Task: estimate the HSE06+D3(BJ) result for TaTi₂S₂Se₄ (space group Cm) (under biaxial strain of -1.5% in the (001) plane).
Answer: mean density of states in a window of roughly ±0.2 eV centred on E_F 0.316 states/eV per atom

Q: What does mTASK give for Zr₂GeC MAX phase (under biaxial strain of +1.5% in the (0001) plane)?
A: The mean density of states in a window of roughly ±0.2 eV centred on E_F is 0.353 states/eV per atom.

Task: estimate the r²SCAN result for C40 TaSi₂ (uniaxial strain ∥ [112̄0]: +2%).
Answer: mean density of states in a window of roughly ±0.2 eV centred on E_F 0.321 states/eV per atom, strain energy 6.248 meV/atom and uniaxial normal stress (compression negative) 6.817 GPa

Q: What does PBEsol give for TaRu₄NiAl₂ (space group R3̄m)?
A: The mean density of states in a window of roughly ±0.2 eV centred on E_F is 0.534 states/eV per atom.

Task: estimate the LAK result for InGaBi2 (space group P-4m2).
Answer: mean density of states in a window of roughly ±0.2 eV centred on E_F 0.102 states/eV per atom

Task: estimate the TM result for Ni3P2 (space group P-4m2) (+3% uniaxial strain along [100], other dimensions held).
Answer: mean density of states in a window of roughly ±0.2 eV centred on E_F 0.784 states/eV per atom

Task: estimate the OFR2 result for HfZr₄Zn₅ (space group P4/mmm) (uniaxial strain ∥ [100]: -1.6%).
Answer: mean density of states in a window of roughly ±0.2 eV centred on E_F 0.280 states/eV per atom

Task: estimate the rMS-RPBEl result for Ta2Co7 (space group C2/m).
Answer: mean density of states in a window of roughly ±0.2 eV centred on E_F 0.918 states/eV per atom, spin polarisation near the Fermi level -41.65 % and largest on-site spin moment 1.408 μ_B